Formula  Space group  System  Method  Density of states N(E) averaged over approximately EF ± 0.2 eV [states/eV per atom]
(100)-oriented HgTe surface  No. 119  8.8 Å thick  DFT (LDA)  0.378